Simulation summary

We ran PBEsol on HSE06 geometries on N-site O complexed with N-site C in wurtzite AlN (P63mc, no. 186) (charge +1, spin 1/2, about C1 symmetry, nucleus: N with 4 Al at 1.86 to 1.94 Å, 3.08 Å from the atom with the most spin) and found that its isotropic hyperfine parameter A_iso of ¹⁴N is 4.47 MHz, its axial part b of the ¹⁴N hyperfine interaction (A∥ = a_iso + 2b) is 3.12 MHz, its ¹⁴N quadrupole coupling constant e²qQ/h is 0.44 MHz and its Voronoi spin population of the atom is 0.059 electrons.
When Li on Ga's site next to S on N's site in wurtzite GaN (P63mc) (charge 0, spin 1/2, about Cs symmetry, nucleus: N with 4 Ga at 1.94 to 1.96 Å, 3.0 Å from the atom with the most spin, mean of 2 alike) is calculated with HSE06, the isotropic hyperfine parameter A_iso of ¹⁴N is 3.58 MHz, the axial part b of the ¹⁴N hyperfine interaction (A∥ = a_iso + 2b) is 2.37 MHz, the ¹⁴N quadrupole coupling constant e²qQ/h is 0.15 MHz, the EFG asymmetry parameter η is 0.60, the Voronoi spin population of the atom is 0.041 electrons and the integrated s spin density inside the atomic PAW sphere is 0.002 electrons.
When Hf-site Si complexed with O-site N in polar orthorhombic HfO2 (Pca21, no. 29) (charge 0, spin 1/2, on the O site with 3 Hf at a mean 2.10 Å, about C1 symmetry, nucleus: N with 1 Si at 1.83 Å and 2 Hf at 2.24 to 2.29 Å, part of the defect and with the most spin) is calculated with HSE06 (remark: this charge is never the stable one; the electron may be partly the host's own), the isotropic hyperfine parameter A_iso of ¹⁴N is 26.1 MHz, the axial part b of the ¹⁴N hyperfine interaction (A∥ = a_iso + 2b) is 38.8 MHz, the ¹⁴N quadrupole coupling constant e²qQ/h is 4.90 MHz, the EFG asymmetry parameter η is 0.42, the Voronoi spin population of the atom is 0.849 electrons and the integrated s spin density inside the atomic PAW sphere is 0.020 electrons.
We ran HSE06 on an Ir interstitial in β-Si3N4 (charge 0, spin 1/2, about C1 symmetry, nucleus: N with 3 Si at 1.75 Å, 2.76 Å from the atom with the most spin) and found that its isotropic hyperfine parameter A_iso of ¹⁴N is 7.04 MHz, its axial part b of the ¹⁴N hyperfine interaction (A∥ = a_iso + 2b) is 1.79 MHz, its ¹⁴N quadrupole coupling constant e²qQ/h is -1.74 MHz, its EFG asymmetry parameter η is 0.08, its Voronoi spin population of the atom is 0.039 electrons and its integrated s spin density inside the atomic PAW sphere is 0.003 electrons.
When a B antisite on the N site in h-BN (at the measured lattice, charge -1, spin 1/2, about C3v symmetry, nucleus: N with 3 B at 1.42 to 1.46 Å, 2.61 Å from the atom with the most spin, mean of 6 alike) is calculated with DD-PBE0 on HSE06 geometries, the isotropic hyperfine parameter A_iso of ¹⁴N is -0.47 MHz, the axial part b of the ¹⁴N hyperfine interaction (A∥ = a_iso + 2b) is 0.52 MHz, the ¹⁴N quadrupole coupling constant e²qQ/h is -0.71 MHz and the Voronoi spin population of the atom is 0.011 electrons.
We ran PBEsol on HSE06 geometries on a N antisite on the O site complexed with a N antisite on the O site in orthorhombic Si2N2O (Cmc21, no. 36) (charge -1, spin 1/2, about Cs symmetry, nucleus: N with 2 Si at 1.70 Å, part of the defect and with the most spin) (remark: this charge is never the stable one) and found that its isotropic hyperfine parameter A_iso of ¹⁴N is 16.6 MHz, its axial part b of the ¹⁴N hyperfine interaction (A∥ = a_iso + 2b) is 29.0 MHz, its ¹⁴N quadrupole coupling constant e²qQ/h is 3.86 MHz and its Voronoi spin population of the atom is 0.635 electrons.
We ran PBEsol on HSE06 geometries on C-site S complexed with C-site N in 4H-SiC (4H polytype, charge 0, spin 1/2, on the hexagonal site of C and the quasi-cubic site of C, about Cs symmetry, nucleus: N with 4 Si at 1.82 to 2.03 Å, part of the defect, 5.2 Å from the atom with the most spin) (remark: probably depends on the cell's size) and found that its isotropic hyperfine parameter A_iso of ¹⁴N is 0.52 MHz, its axial part b of the ¹⁴N hyperfine interaction (A∥ = a_iso + 2b) is 0.24 MHz, its ¹⁴N quadrupole coupling constant e²qQ/h is -0.84 MHz and its Voronoi spin population of the atom is 0.004 electrons.
When O-site N complexed with Zr-site Al in ordered Hf0.5Zr0.5O2 (Pc, no. 7) (polar orthorhombic phase, Hf and Zr in alternate (001) planes, charge +3, spin 1/2, on the O site with 1 Hf and 2 Zr at a mean 2.11 Å, about C1 symmetry, nucleus: N with 2 O at 1.32 to 1.35 Å and 1 Al at 1.94 Å, part of the defect and with the most spin) is calculated with HSE06, the isotropic hyperfine parameter A_iso of ¹⁴N is 44.4 MHz, the axial part b of the ¹⁴N hyperfine interaction (A∥ = a_iso + 2b) is 35.5 MHz, the ¹⁴N quadrupole coupling constant e²qQ/h is 4.79 MHz, the EFG asymmetry parameter η is 0.48, the Voronoi spin population of the atom is 0.582 electrons and the integrated s spin density inside the atomic PAW sphere is 0.022 electrons.